DFT results

| compound | space group | theory | E_f [eV per atom] | measured |
|---|---|---|---|---|
| cotunnite-type SnCl2 | Pnma | optB86b-vdW | -1.2 | formation enthalpy -325 kJ/mol (298 K) |